First-principles data

r2SCAN+rVV10 run on C15H22O2 (space group C2, no. 5) finished: energy above the convex hull = 124 meV/atom, cohesive energy = 4.62 eV atom⁻¹, density = 1.24 g/cm3
r2SCAN+U shifted to the HSE06 gap run on SrVP2O8 (space group P-1, no. 2) finished: direct absorption onset at α = 1 μm⁻¹ = 3.28 eV, calculated absorption onset relative to the band gap = 0.05 eV, direct absorption onset at α = 10 μm⁻¹ = 4.20 eV, direct optical absorption coefficient α at λ = 589 nm = 0.00 per μm, photovoltaic efficiency limit of a 0.5 μm film from direct optical transitions = 1.7 %
r²SCAN run on intermetallic Ta2RuPt6 (space group C2/m, no. 12) finished: 450 nm reflectance = 56 %, 550 nm reflectance = 56 %, 633 nm reflectance = 60 %, 650 nm reflectance = 61 %
HSE06 run on FrTlS2O8 (space group R-3, no. 148) finished: calculated minimum vertical gap between the valence and conduction bands = 4.40 eV, calculated SOC-corrected band gap = 4.25 eV, calculated minimum direct band gap with spin-orbit coupling = 4.37 eV
r²SCAN run on intermetallic Ba2CuGa7 (space group P-4m2, no. 115) finished: plasma energy ħω_p = 3.89 eV, square root of the mean-square Fermi velocity = 6.33 ×10⁵ m/s, resistivity–mean free path product (ρλ) = 21.7 ×10⁻¹⁶ Ω m², minimum plasma frequency = 2.88 eV, maximum plasma energy ħω_p = 4.31 eV, product of resistivity and electron mean free path along the most favourable axis = 17.7 ×10⁻¹⁶ Ω m²
r²SCAN run on Y2NbRu5Si2 (yttrium niobium ruthenium silicide) (space group P4/mbm, no. 127) finished: shortest Ru–Si distance = 2.38 Å, shortest Nb–Ru distance = 2.72 Å, shortest Y–Si distance = 2.85 Å
r2SCAN+U+rVV10 run on BaMnSn2F8 (barium manganese tin fluoride) (space group P-1, no. 2) finished: Pugh's ductility index (B/G) = 2.72, longitudinal sound velocity vL = 3.15 km s⁻¹, vt = 1.57 km s⁻¹, Debye sound velocity vD = 1.76 km s⁻¹, T_Debye = 210 K, theoretical minimum κL = 0.56 W/(m·K)
r2SCAN+rVV10 run on BaCd2SbAs (space group P3m1) finished: DOS(EF) (with SOC) = 0.005 per eV per atom
HSE06 run on Ca2Nb2O7 (calcium niobium oxide) (space group Cmc2_1, no. 36) finished: calculated minimum vertical gap between the valence and conduction bands = 4.70 eV, calculated SOC-corrected band gap = 4.47 eV [measured: Ca2Nb2O7 (phase not stated): band gap 4.3 eV (powder)]
r²SCAN run on Y3Al3Si2 (yttrium aluminum silicide) (space group Cmcm, no. 63) finished: avg. Bader charge (Y) = 1.53 e, avg. Bader charge (Si) = -2.58 e
r²SCAN run on Y2Nb4Al3N3 (space group C2/c) finished: number of electrons in occupied 4d states per Y atom = 1.9, occupied Y 4d band center relative to the Fermi level = -2.70 eV, number of electrons in occupied 4d states per Nb atom = 3.9, occupied Nb 4d band center relative to the Fermi level = -2.95 eV, number of electrons in occupied 3p states per Al atom = 2.3, occupied Al 3p band center relative to the Fermi level = -2.93 eV
r²SCAN run on MgTeO4 (space group Pbcn) finished: effective electron mass in the b direction = 0.40 m₀, c-axis electron effective mass = 0.40 m₀, electron mass parallel to the a-axis = 0.53 m₀